DFT-LDA run on rutile-phase TiO₂ containing 1 Al in place of Ti and 1 F in place of O per 8 formula units, lowest-energy arrangement considered, 0% biaxial epitaxial strain, (001) film, space group Cm, ideal rutile axes ordered a ≤ b, single-domain state at 0 K with strain held fixed (remark: the same calculation in r2SCAN+rVV10 missed its lab check; undoped rutile TiO2 comes out much too soft) finished: permittivity between fields of ±1 MV/cm (normal to the film) = 108, polarization induced by 1 MV/cm (normal to the film, in the stiffer sense) = 9.15 μC/cm², energy density stored at 1 MV/cm (normal to the film, in the stiffer sense) = 4.37 J/cm³
r²SCAN+rVV10 with PBEsol's Born charges and ε∞ run on perovskite-structured SrSnO₃, single-domain I4/mcm film, (001) orientation, biaxial strain of -3%, a ≤ b in pseudocubic notation, fixed cell at 0 K (remark: not checked against measurements) finished: permittivity between fields of ±1 MV/cm (normal to the film) = 16.4, polarization induced by 1 MV/cm (normal to the film) = 1.37 μC/cm², energy density stored at 1 MV/cm (normal to the film) = 0.68 J/cm³
DFT-LDA run on RP Sr₅Ti₄O₁₃, (001) film at +1% biaxial strain, space group Cmc21, the ideal Ruddlesden-Popper cell's axes a ≤ b, single domain at 0 K and fixed strain (remark: the same calculation in r2SCAN+rVV10 missed its lab check; functionals disagree on how polar it is; the cell is polar, so this may be a frozen ferroelectric's response; its symmetry isn't settled) finished: permittivity between fields of ±1 MV/cm (normal to the film) = 40.0, polarization induced by 1 MV/cm (normal to the film) = 3.46 μC/cm², energy density stored at 1 MV/cm (normal to the film) = 1.72 J/cm³
r²SCAN+rVV10 with PBEsol's Born charges and ε∞ run on anatase TiO₂ co-doped with 1 Y on Ti and 1 F on O sites per 8 formula units, Cm symmetry, lowest in energy of the configurations tested, zero-stress cell, axes as in ideal anatase (a ≤ b), single domain at constant strain and 0 K (remark: this method missed its lab check; functionals give different space groups; the cell is polar, so this may be a frozen ferroelectric's response) finished: permittivity between fields of ±1 MV/cm (along b) = 117, polarization induced by 1 MV/cm (along b) = 10.23 μC/cm², energy density stored at 1 MV/cm (along b) = 3.94 J/cm³